First-principles data

amorphous InGaZnO4 (cooled at 270 K/ps), O atom (bonded to 1 In, 1 Ga and 2 Zn; 2.49 Å from the defect) at interstitial H (charge +1; as a hydroxyl; nearest metals Ga at 2.4 Å, Zn at 2.4 Å, Zn at 2.6 Å, Zn at 2.9 Å and Zn at 3.2 Å) | r2SCAN meta-GGA (remark: such values missed their lab check; a learned potential made the glass) | ¹⁷O QCC (C_Q) 2.54 MHz | asymmetry ηQ of the quadrupole coupling tensor 0.42
monoclinic HfO2 [P21/c, monoclinic], defect pair of a N dopant on an O site and a Sn dopant on a Hf site, -1 charge state, on the oxygen site with 4 hafnium neighbors between 2.14 and 2.25 Å | r2SCAN meta-GGA | Bader partial charge q on one oxygen atom lying 3.6 Å from the defect center -1.36 e | Bader partial charge q on one oxygen atom lying 4.7 Å from the defect center -1.30 e | Bader partial charge q on one oxygen atom lying 5.0 Å from the defect center -1.30 e
H* transfer to an acac ligand of Mo(acac)2* giving Mo(acac)* + Hacac* on Mo(110), Hacac: acetylacetone (enol), acac: acetylacetonate | harmonic transition-state theory on RPBE//rev-vdW-DF2 (remark: a lower path, on which other bonds change too, may exist; only an estimate, as no saddle converged) | 200 °C forward rate constant per site at unit coverages, log10(k/s⁻¹) -16.1 | 300 °C forward rate constant per site at unit coverages, log10(k/s⁻¹) -11.0 | 400 °C forward rate constant per site at unit coverages, log10(k/s⁻¹) -7.3 | log10(k_rev/s⁻¹) at 300 °C, per site at unit coverages -1.6
H-H bond scission in adsorbed H2 to give 2 H* on Rh(111) precovered by 7.9 H nm⁻², periodic surface cell of 1.01 square nanometres | r2SCAN+rVV10//rev-vdW-DF2 (remark: not checked against measurements; the slab's lower magnetic state isn't used) | reaction energy for separately adsorbed reactants and products -0.55 eV
breakdown of CH3C(C)CH already adsorbed on ruthenium (10-11) into CH3CC* and CH* | harmonic transition-state theory on RPBE//rev-vdW-DF2 | log10 of the forward rate constant in s⁻¹ at 200 °C 6.3 | log10 of the forward rate constant in s⁻¹ at 300 °C 7.4 | log10 of the forward rate constant in s⁻¹ at 400 °C 8.2 | log10(k_rev/s⁻¹) at 300 °C, per site at unit coverages 1.2
O segregant at the Al-terminated Ir(111)/α-Al2O3(0001) coincidence interface, 0.77 nm² of interface per solute atom, surface cell ratio 3:1, relative rotation 30°, residual Al2O3 strain -1.1% / -1.1% | RPBE (remark: the same calculation in r2SCAN missed its lab check; an idealized interface, with no sites tried inside the Al2O3; the cell's two interfaces act on each other across the thin layer) | free-surface minus interface segregation energy per solute atom (Rice-Wang, negative = embrittling), with the solute on the Ir fracture surface -2.02 eV
Cu(111) + 4.6 I/nm² (adsorbed on the bare surface), in-plane supercell area: 0.66 nm2 | r2SCAN+rVV10 (remark: from a provisional projection) | mean I-Cu ICOHP (added I bonded to 3 Cu, in an hcp hollow) -1.15 eV | mean I-Cu bond order ICOBI (added I bonded to 3 Cu, in an hcp hollow) 0.19
θ-Al2O3 [C2/m, monoclinic], defect pair of a Mg dopant on an Al site and H at an interstitial site, ground-state configuration in each charge state | DD-r2SCAN (remark: not checked against measurements) | (0/+1) defect level above the top of the valence band 1.31 eV | pressure dependence of the (+1/0) level above EV, d(ET − EV)/dP -9 meV/GPa | pressure derivative of the (+1/0) level depth below the conduction-band minimum 55 meV/GPa